formula & space group & case & method & remark & result \\
\hline
Si(100)-(2×1):H,OH (one of each per dimer, OH at the same end of every dimer in a row) & - & those unreacted O-H bonds that were held in place (2 per cell) around the step O-H* + MoO2Cl2 → O-MoO2Cl* + HCl, 1.2 nm² cell & finite-field PBEsol & not checked against measurements; each bond is taken as a local mode & sum of the infrared intensities of their stretching vibrations before the step, for light polarized along the surface normal 34 km/mol \\
Ca and Nb co-doped wurtzite GaN (25% and 12.5% of cation sites, respectively) & - & stress-free, one quasi-random Ga30Ca12Nb6N48 cell & r²SCAN+rVV10 & - & average Born effective charge of Ga perpendicular to the c axis 2.80 e; mean BEC of Ga along c 2.72 e; average Born effective charge of Nb perpendicular to the c axis 4.08 e; mean BEC of Nb along c 4.12 e; average Born effective charge of Ca perpendicular to the c axis 2.15 e; mean BEC of Ca along c 2.33 e \\
an extra Mo atom in amorphous GeSe & - & mean over cells' lowest sites & HSE06 on r²SCAN geometries & not checked against measurements; a learned potential made the glass; charge or spin leaves the guest in some cells; an electronic state is unsure; inside a band & (6+/5+) transition level above the valence band -0.44 eV \\
gas-phase complex formed between InF$_3$ and (CH$_3$)$_3$CNH$_2$ before protolysis releases HF and leaves In((CH$_3$)$_3$CNH)F$_2$ & - & singlet & PBE0-D3(BJ)//ωB97X-D3(BJ) & not checked against measurements & enthalpy relative to the separated reactants at 298 K -164.5 kJ mol⁻¹ \\
cubic Ni & #225 & kink in a close-packed, triangular-microfaceted step of type B bounding the (111) terrace, unreconstructed, from the vicinal (13 15 7) surface with kinks 8.6 Å apart and terraces 7.1 Å wide, mean over the Ni atoms with 11 neighbours within 2.94 Å & PBEsol & - & z − z$_{bulk}$ (z along the outward normal of the vicinal surface) 0.04 Å; mean signed deviation of bond lengths from their bulk values -0.2 %; mean energy of the filled d states (E$_F$ set to zero) -2.03 eV; magnetic moment on the atom 0.63 μ_B \\
amorphous In-Ga oxide (In:Ga = 3:1) & - & O atom (bonded to 4 In; 2.75 Å from the defect) at interstitial H (charge +1; as a hydroxyl; nearest metals Ga at 2.4 Å, In at 2.6 Å, In at 2.7 Å, In at 2.8 Å and In at 3.1 Å) & r2SCAN & such values missed their lab check; a learned potential made the glass; the sign means little, as η is near 1 & C_Q(¹⁷O) 2.42 MHz; EFG asymmetry parameter η 1 \\
non-crystalline In-Zn oxide of metal composition In:Zn = 2:1 & - & O atom (neighbours Zn at 1.94 Å (which has 4 O), In at 2.05 Å (4 O), In at 2.10 Å (5 O); 3.28 Å from the defect) at an O vacancy holding one H (charge +1; as H on metal; the missing O was bonded to 1 In and 2 Zn; nearest metals Zn at 1.9 Å, In at 1.9 Å, Zn at 2.4 Å, In at 3.4 Å and In at 3.5 Å) & LAK on r²SCAN geometries & such values missed their lab check; a learned potential made the glass; the sign means little, as η is near 1 & C_Q(¹⁷O) -3.02 MHz; EFG asymmetry parameter η 0.98 \\
Er-doped polar orthorhombic ZrO$_2$ (Pca2₁) with Er on 6.25% of cation sites and charge-compensating vacancies on 1.56% of O sites & - & (001) film at 0% biaxial strain, one quasi-random Zr30Er2O63 cell, uniform polarization reversal with the polar and spacer layers swapping roles & r²SCAN+rVV10 & 4f levels left out & average volume per cation in the transition-state structure 34.25 Å3; theoretical bandgap (at the transition state) 4.04 eV \\
aqueous oxidation of the Ge-Si bond of Ge(OH)-Si at a corner of a ten-atom cage cut from silicon and capped with H, as on a (111) face, with Si elsewhere (a cluster model of SiGe) by peracetic acid & - & 3 further explicit waters, etchant at 1 mol/L, an alternative to the lowest path found, multistep oxidation & PBE0-D3(BJ)/SMD//B3LYP-D4 & this method missed its lab check; ωB97M-V's barriers for Ge and SiGe are far above those from measured etch rates & free energy of activation ΔG$_{act}$ (25 °C, max. rise from reactants or any prior minimum) 71.0 kJ mol⁻¹ \\
monoclinic Ga$_2$O$_3$ & - & silicon dopant on an oxygen site, threefold (two tetrahedral Ga neighbors) O site, neutral, Si relaxed off the site & PBEsol & - & on-site force constant of Si along the softest direction 18.7 eV/Å²; on-site force constant of Si along the intermediate principal axis 20.4 eV/Å²; on-site force constant of Si along the stiffest direction 24.5 eV/Å² \\
an As vacancy near the interface of Al2O3 on As-terminated GaAs(001) & - & 0.7 Å into the GaAs from interface 1, the upper As-terminated (001) face of GaAs against Al2O3, at a site bonded to 2 Al + 2 Ga & TASK & one site in one model; shallow levels aren't counted; includes a wider rearrangement of the stack; the defect moves or rebonds away from this site; the carrier is trapped on other atoms nearby & equilibrium trap charge state with the Fermi level at E$_v$ of GaAs 0.00 e; most stable defect charge when the Fermi energy is at the bottom of the GaAs conduction band -2 e \\
hexagonal CSi & #186 & substitutional Sc on the Si site at the Si-core 90° Shockley partial in the basal plane, 4H polytype, Burgers vector 1/3⟨1-100⟩, line along ⟨11-20⟩, glide plane (0001), core structure: glide set, with the single-period reconstruction, one defect per 12.3 Å of line & HSE06 on r²SCAN geometries & the same calculation in r2SCAN missed its lab check in Si; the clean core has a lower form, which was corrected for & E$_b$ to the dislocation (E$_b$ > 0 attractive), E$_F$ − E$_{VBM}$ = 0.76 eV 2.78 eV; E$_b$ to the dislocation (E$_b$ > 0 attractive), E$_F$ − E$_{VBM}$ = 2.61 eV 1.28 eV \\